Crystal & System & Method & Remark & ²H NMR quadrupolar coupling parameter C_Q [MHz] & EFG asymmetry parameter η \\
\hline
non-crystalline In–Ga–Zn oxide with [In]:[Ga]:[Zn] = 2:3:1 & H atom (of a hydroxyl; nearest O at 0.983 and 1.67 Å; its O has Ga at 1.90 Å (which has 5 O), In at 2.09 Å (6 O)) at interstitial H (charge +1; as a hydroxyl; nearest metals Ga at 2.5 Å, Ga at 2.6 Å, Ga at 2.6 Å, Zn at 2.7 Å and In at 2.8 Å) & HSE06 on r2SCAN geometries & such values missed their lab check, which had only other elements; a learned potential made the glass & 0.225 & 0.09 \\